Computed values

With DD-RSH-CAM, we obtain for KInBr3 in P-3 a computed widest gap near the Fermi level of 4.632 eV and a computed gap between filled and empty levels of 4.632 eV.
Calculations on the (11-20) surface of NaMgCuF6 in P312 (7.7 Å film) with HSE06 (remark: doubtful: the run may have ended in a false, metastable or unconverged electronic or spin state) yield a surface energy of 0.7 J/m2.